Calculated properties

tetragonal Fe₅Ni (space group P4/mmm), ε_[001] = -3%, uniaxial by HSE (remark: not the ground state) -> theoretical E_gap 0.00 eV
tetragonal AgInSiSe₄ (space group I4̄) by r²SCAN (remark: without LO-TO splitting) -> highest optical phonon frequency at Γ 409 cm^-1
Hf3SnS8 (space group P2) by r²SCAN -> mean nearest-neighbour (NN) distance of tin for a coordination number of 6 2.572 angstrom, mean nearest-neighbour (NN) distance of hafnium for a coordination number of 6 2.538 angstrom
tetragonal Zr₄CdGa (space group I422), [110] axis strained by +2%, remaining dimensions unchanged by OFR2 -> DOS within ~0.2 eV of EF 1.149 states/eV per atom
monoclinic C₃BrN (space group P2₁/m), under an applied pressure of 3 GPa by PET-MAD-S 1.6+D3(BJ) (machine-learned potential) -> wavenumber of the lowest-lying optical phonon at the Brillouin zone centre (negative if imaginary) 46.88 cm^-1
CaCu2 (space group Imma), on the lattice of CaAu2 by GGA-PBEsol -> DOS within ~0.2 eV of EF 0.410 states/eV per atom
D019 Fe₃Ga (space group P6₃/mmc), biaxially strained by +1.6% in the (101̄0) plane, cell otherwise fixed by MS-B86bl -> magnetization M 1.79 Bohr magnetons per atom
LiNbO3-type ZnGeO3 (space group R3c) by r2SCANh -> theoretical minimum vertical band gap 3.334 eV
tetragonal CaCu₄Zn₂ (space group I4/mmm) by MACE-MPA-0 (machine-learned potential) -> B0 78 GPa
monoclinic KLaTi₂O₆ (space group C2/m), ε_[010] = +1%, uniaxial by CAM-B3LYP+SOC -> theoretical E_gap 8.26 eV
rhombohedral ZrMo₄VN₆ (space group R3) by r2SCAN+SOC -> E_f -0.70 eV/atom
tetragonal CoPt₈ (space group I4/mmm), biaxial ε∥ = +1.5%, (001) plane by WC -> DOS within ~0.2 eV of EF 1.403 states/eV per atom, spin polarisation near the Fermi level -33.34 %, highest spin magnetic moment among all atomic sites 2.145 μB
orthorhombic TiV₂O₄ (space group Imma) by MACE-MPA-0 (machine-learned potential) (remark: doubtful) -> wavenumber of the lowest-lying optical phonon at the Brillouin zone centre (negative if imaginary) 147.6 cm^-1
tetragonal TaTiRu₆ (space group P4/mmm) by HSE -> E_f -0.24 eV/atom
rhombohedral Na₂MnSnI₆ (space group R3) by HISS -> volume 37.6 Å³ per atom
hexagonal NaAuF₂ (space group P6₃/mmc) by r2SCANh -> theoretical E_gap 1.22 eV
tetragonal KAuGe₂ (space group P4/mmm) by LDA -> volume 40.0 Å³ per atom
3R-tungsten disulfide (space group R3m), under an applied pressure of 1.5 GPa by r2SCAN+rVV10 -> theoretical minimum vertical band gap 2.026 eV; vs experimental value: WS2 (3R, R3m) at ambient pressure: smallest direct gap = 2.06 eV (77 K, A exciton transition energy, exciton binding not added)
trigonal Sr₃Ti₂ZrO₉ (space group P3̄m1), biaxial ε∥ = +2.4%, (0001) plane by evGW@r2SCAN -> theoretical minimum vertical band gap 4.781 eV
tetragonal Sr₂SeH₂ (space group I4/mmm), constrained to the Sr₂TeH₂ lattice by r²SCAN -> low-frequency dielectric constant 22.7
Hf2WRu (space group P4/mmm) by GGA-PBEsol -> DOS within ~0.2 eV of EF 0.759 states/eV per atom, mean Fermi velocity ⟨vF⟩ 5.506 10⁵ m/s, G_Hill 87.91 GPa, E_VRH 230.1 GPa, c11 308.9 GPa, c12 161.0 GPa
tetragonal BaMgGaSn₂ (space group I4̄m2) by PET-MAD-S 1.6 (machine-learned potential) -> E_f -0.49 eV/atom
rhombohedral ScAsS₃ (space group R3c) by GGA-PBEsol -> Debye temperature ΘD from the average sound velocity 267.1 K
antiperovskite Mn₃ZnN by vdW-DF-C09 -> magnetization M 1.62 Bohr magnetons per atom